Simulation summary

TiCl4 adsorbed on fluorinated α-Al2O3(0001), with 15.3 bridging F per nm², coverage 0.73 per nm², intact by RPA@PBEsol//r2SCAN+rVV10 (remark: not checked against measurements) → adsorption energy E_ads (negative = exothermic) -0.24 eV
CF2 on clean Si0.5Ge0.5(100)-p(2×2) with buckled dimers, coverage 0.82 per nm², intact by r2SCAN+rVV10 (remark: one random arrangement of the alloy) → q_ads (Bader, net) -0.93 e, adsorption-induced vacuum level shift 0.16 eV
reaction CH3C(C)NCHC* + O* → CH2C(C)NCHC* + OH* on the Ni(111) surface by rev-vdW-DF2 → stretched C-H bond length in the TS geometry (bond breaking) 1.47 Å, dTS(H-O), forming bond 1.18 Å, rigid-slab imaginary frequency at the first-order saddle point, given as a positive number 1350 cm^-1, Bader charge on the adsorbate in the transition state (net) -1.44 e, zero-point energy correction to the forward activation energy -0.14 eV
atomic Cl adsorbed on Ni/Si-terminated NiSi(111) by detailed balance with unit sticking on RPBE//rev-vdW-DF2 (remark: the same calculation in rev-vdW-DF2 missed its lab check on binding energies) → log10 of the thermal desorption rate constant k_des in s⁻¹ at 200 °C -22.1, log10 of the thermal desorption rate constant k_des in s⁻¹ at 300 °C -15.8, log10 of the thermal desorption rate constant k_des in s⁻¹ at 400 °C -11.4
uncovered (111) face of copper, surface Cu atom (bonded to H and 9 Cu; 0.1 Å above the adsorbate-free surface's top heavy atom) beside intact adsorbed SiH(NMe2)3, coverage 1.14 per nm² by PBEsol ΔSCF on r2SCAN+rVV10 geometries (remark: its lab check passed, but had no case like this) → Cu 2p3/2 core-electron binding energy (CEBE) from EF on a scale anchored to one measured line 932.79 eV, ΔEB(Cu 2p3/2) relative to the substrate line -0.02 eV
CH3 adlayer/TiSi(210) (Si-terminated, b < c < a), 0.97 nm² cell by r2SCAN+rVV10//rev-vdW-DF2 (remark: not checked against measurements) → E_ads per adsorbate at 1.0 nm⁻² (average, negative = bound) -1.92 eV
the reaction AlH* → Al* + H* on Ru(0001) by harmonic transition-state theory on r2SCAN+rVV10//rev-vdW-DF2 (remark: the same calculation in rev-vdW-DF2 missed its lab check on barriers) → log10 of the reverse rate constant in s⁻¹ at 300 °C, per site at unit coverages 11.4
dissociative (e,2e) reaction of gas-phase SiOCl2 leading to neutral SiOCl and the Cl⁺ ion by CCSD(T)//ωB97X-D3(BJ) (remark: not checked against measurements) → thermodynamic threshold energy at 0 K 17.21 eV
splitting of SiF3-OSiH3 (model cluster for SiO2) at its Si–O bond by the OH⁻ anion together with the N(CH3)4⁺ cation in aqueous medium, 3 further explicit waters, etchant at 1 mol/L, its parts already together, associative path by LC-ωPBE-D3(BJ)/SMD//B3LYP-D4 (remark: this method missed its lab check) → ΔG of the reactant complex vs. separated reactants (25 °C) 31.3 kJ/mol, Gibbs free energy of the first intermediate (adduct) relative to the separated reactants at 25 °C -80.7 kJ/mol, Gibbs free energy of TS2 (Si–O bond formation) relative to the separated reactants at 25 °C -46.3 kJ/mol, ΔG of the second intermediate vs. separated reactants (adduct, 25 °C) -54.6 kJ/mol, G_rel of the 3rd TS (2 H transfers, T = 25 °C, separated reactants as reference) -12.7 kJ/mol, ΔG(INT3, adduct) vs. separated reactants at 25 °C -30.8 kJ/mol
short-circuited SrRuO3/BaTiO3/SrRuO3 (001) capacitor with a tetragonal P4mm film and SrO-terminated electrodes, 9 cation planes thick, ending in TiO2, cubic perovskite SrRuO3 strained to fit the film, abrupt single-domain model, polarity named as it started by PBEsol on r2SCAN+rVV10 geometries (remark: not checked against measurements; the film is so thin that its interfaces distort its middle; the film lost most of its polarization as it relaxed) → out-of-plane internal field E_int in the film (positive if parallel to the polarization) -0.5 MV/cm
C diffusion in the fcc Rh matrix, away from grain boundaries by DFT (r2SCAN) (remark: this method missed its lab check) → substitutional C energy relative to the most stable C site there 1.31 eV, relative energy of interstitial C, referenced to the most stable C state there 0.00 eV
H-covered diamond(111), reaction H* + H* → H2(g) (recombinative desorption) at two neighbouring top atoms (C-H and C-H), 0.88 nm² cell by HSE06-D3(BJ)//r2SCAN+rVV10 (remark: its k-points omit Γ, so the gap may be too wide) → slab LUMO energy relative to vacuum after the reaction step (any gaseous product removed) -1.58 eV
hydroxylated anatase TiO2(001), with 4.7 terminal OH per nm², after adsorbing 0.8 HF per nm², removal of one surface atom as H2O(g), 1.28 nm² cell by rev-vdW-DF2//r2SCAN+rVV10 (remark: not checked against measurements; a rebuilt layer, which a real surface needn't reach; an upper bound) → lowest-energy removal cost among the sites examined, any ligands taken off the surface 0.73 eV
Ga,Ta-codoped polar orthorhombic ZrO2 (Pca2₁) with 3.12% Ga and 3.12% Ta on the cation sites, stress-free, one quasi-random Zr30GaTaO64 cell, uniform polarization reversal through the tetragonal structure by r2SCAN+rVV10 (remark: this method missed its lab check; real films switch at far lower fields) → Ec,int from the path's maximum slope, forward direction 7.4 MV/cm, Ec (intrinsic, max. path slope, backward) 8.6 MV/cm
Hf-doped SrTiO3 perovskite (7 Hf replacing Ti per 8 f.u.), one quasi-random cell, stress-free by DFT (LDA) (remark: not checked against measurements) → formation energy relative to 0.125 perovskite SrTiO3 + 0.875 perovskite SrHfO3 40.4 meV per formula unit
Zn(acac)2 adsorbed on α-cristobalite SiO2(101) with 4.9 single silanols per nm², coverage 0.61 per nm², intact by r2SCAN+rVV10 → q_ads (Bader, net) 0.08 e, adsorption-induced vacuum level shift -0.66 eV
gaseous AsOI, name: iodooxoarsenic by ωB97X-D3(BJ) → harmonic frequency 1 of 3 (lowest to highest) 196 cm^-1, harmonic frequency 2 of 3 (lowest to highest) 277 cm^-1, harmonic frequency 3 of 3 (lowest to highest) 1062 cm^-1
ZrO2 (polar orthorhombic Pca2₁) doped with Mg on 3.12% of the cation sublattice and charge-balanced by vacancies on 1.56% of O sites, (111) film at -1% biaxial strain, one quasi-random Zr31MgO63 cell, uniform polarization reversal with the polar and spacer layers swapping roles by DFT (LDA) (remark: the same calculation in r2SCAN+rVV10 missed its lab check; real films switch at far lower fields) → Ec,int from the path's maximum slope, forward direction 9.5 MV/cm, Ec (intrinsic, max. path slope, backward) 7.6 MV/cm
P occupying Ru sites at the coincidence-lattice interface of RuAl(110) against Si-terminated SiC(111) of the 3C polytype, one solute atom per 1.64 nm², matched at 13:20 surface cells, rotated by 16.1°, SiC strained by 0.8% and -1.3% by DFT (r2SCAN) (remark: not checked against measurements; an idealized interface, with no sites tried inside the SiC; the host has moments that may be an artifact; includes a transfer of charge that parted faces wouldn't have) → E_seg^surf for solute left on SiC after separation (reference: substitutional site in bulk RuAl, negative if bound) -2.54 eV
Si(110):H (1 H per top Si), etch step (*Si)SiF3 + HF(g) → *SiH + SiF4(g) (HF breaking the last Si-Si back bond; once the site has reacted with 2 HF), 1.25 nm² cell by HSE06-D3(BJ)//r2SCAN+rVV10 (remark: r2SCAN+rVV10 missed its lab check on barriers; may include the relief of strain in an etched pit) → reverse activation barrier with respect to the adsorbed final state 4.19 eV
baddeleyite-type HfO2, defect pair of a silicon dopant on a hafnium site and a tantalum dopant on a hafnium site, charge +1, C1 symmetry, local vibrational mode: the 2nd highest of 2, mainly a stretch of O-Si by DFT (r2SCAN) (remark: its lab check passed, but had no case like this; may lie within the host's longitudinal optical band) → Δω_harm (²⁸Si→³⁰Si at defect Si) -6.7 cm^-1, ¹⁶O → ¹⁸O isotope shift of the harmonic frequency for an O atom 1.66 Å from the defect Si atom -26.7 cm^-1
bare amorphous InGaZnO4, surface Zn atom (bonded to 3 O, and to Cl of the adsorbate; 1.7 Å below the adsorbate-free surface's top heavy atom) beside reacted SiHCl3 (split into Cl2HSi (on O and Zn) and Cl (on Ga)), coverage 0.86 per nm² by PBEsol ΔSCF on r2SCAN+rVV10 geometries (remark: its lab check passed, but had no case like this; one small patch, and a learned potential made the glass; other products may be lower) → ΔEB(Zn 2p3/2) relative to the substrate line 0.48 eV
BaPt5 (space group P6/mmm), r2SCAN structure by DFT (r2SCAN) → average carrier speed at the Fermi level 5.56 ×10⁵ m/s
amorphous mixed oxide of indium, gallium and zinc in the atomic proportions 1:1:4, O atom (bonded to 1 In and 3 Zn; 3.79 Å from the defect) at an O vacancy holding one H (charge -1; as H on metal; the missing O was bonded to 4 Zn; nearest metals Zn at 1.1 Å, Zn at 1.6 Å, Zn at 2.2 Å, Zn at 3.2 Å and Zn at 3.3 Å) by HSE06 on r2SCAN geometries (remark: such values missed their lab check; a learned potential made the glass; metals trap two of the electrons, and in HSE06 such forms are almost never as stable as charge +1; includes a lasting rearrangement of the glass) → ¹⁷O QCC (C_Q) -1.39 MHz
c-[CH(SiH)CHCHCHCH] adsorbed on CoSi2(111) with Si termination by optB88-vdW//rev-vdW-DF2 (remark: the same calculation in rev-vdW-DF2 missed its lab check) → formation energy (gas-phase references: SiH4, CH4, H2) 4.79 eV
polar o-phase (Pca21) ZrO2 containing uncompensated O vacancies at a site concentration of 1.56%, (111) film at -2% biaxial strain, Zr32O63 cell by DFT (PBEsol) (remark: not checked against measurements) → average low-frequency dielectric constant at constant strain 25.0, static dielectric constant perpendicular to the film plane at constant strain 26.4, mean electronic dielectric constant 5.78, low-frequency dielectric constant along [100], the long axis, at constant strain 21.7, static relative permittivity εr along the b axis at constant strain 26.7, ε33^S (static, polar axis c) 26.7
the gas-phase reaction Ru(CO)4(OH2) → Ru(CO)3(OH2) + CO by a collision-limit estimate on r2SCAN-D4//PBE0-D3(BJ) (remark: not checked against measurements) → upper-limit estimate of log10(k∞ / s⁻¹) at T = 200 °C 4.5, upper-limit estimate of log10(k∞ / s⁻¹) at T = 300 °C 6.8, upper-limit estimate of log10(k∞ / s⁻¹) at T = 400 °C 8.4
interstitial O near the a-HfO2/a-SiO2 interface, 1.8 Å into the amorphous HfO2 from interface 2, bonded to 4 Hf at charge +2, bonded to 2 Hf + 1 Si at charge -2, Fermi level at the VBM of amorphous HfO2, against O2 molecules by hybrid DFT (HSE06) (remark: one site in one model; includes a wider rearrangement of the stack; the defect moves or rebonds away from this site; not converged with the cell's size; its depth differs with its charge; not checked against measurements) → defect formation energy E_f for q = -2 3.93 eV
clean (110) facet of Mo, reaction Mo(MeCp)(CO)2(NO) → Mo(MeCp)(CO)2(NO)* (between the inhibitors; Mo(MeCp)(CO)2(NO) = dicarbonyl(methylcyclopentadienyl)(nitrosyl)molybdenum) at a full inhibitor layer of (dimethylamino)trimethylsilane (bound by SiMe3(NMe2) → SiC5H14N* + ½ H2; 2.0 per nm²), 1.54 nm² cell, gas at 10 Pa by transition-state theory on rev-vdW-DF2//r2SCAN+rVV10 (remark: not checked against measurements; from a constrained structure, not a true saddle; the inhibitors move aside, over an unknown barrier; the top may be a constrained point on the way into the layer; with estimated vibrations) → log10 of the surface reaction rate constant relative to the adsorbed state, k in s⁻¹, T = 250 °C 8.3
Si–N bond scission by aqueous HF/CH3COOH in the SiN_x model cluster Si(NH2)3-NHSiH3, 3 further explicit waters, etchant at 1 mol/L, its parts already together, associative path by PBE0-D3(BJ)/SMD//B3LYP-D4 (remark: this method missed its lab check) → relative Gibbs energy of the post-reaction complex (25 °C, separated reactants as zero) -97.6 kJ/mol
LiRhAl2 (space group Fm-3m), averaged over orientations, single crystal with fully diffuse surfaces by r2SCAN + a Boltzmann size-effect model (remark: not checked against measurements; its bulk resistivity comes from a calculation that missed its lab check) → 295 K resistivity of a square nanowire, 5 nm × 5 nm cross-section 24.9 μΩ cm, 295 K resistivity of a square nanowire, 10 nm × 10 nm cross-section 16.6 μΩ cm, 295 K resistivity of a square nanowire, 20 nm × 20 nm cross-section 12.4 μΩ cm, 295 K resistivity of a square nanowire, 50 nm × 50 nm cross-section 10.0 μΩ cm
amorphous mixed oxide of indium, gallium and zinc in the atomic proportions 5:1:3, Zn atom (bonded to 4 O; 3.11 Å from the defect) at interstitial H (charge -1; as H on metal; nearest metals Zn at 1.7 Å, In at 2.0 Å, In at 3.0 Å, Zn at 3.1 Å and In at 3.5 Å) by DFT (r2SCAN) (remark: such values missed their lab check; a learned potential made the glass; usually not the lowest form at this charge; the sign means little, as η is near 1) → ⁶⁷Zn quadrupole coupling constant (C_Q) -17.0 MHz, η (EFG) 0.91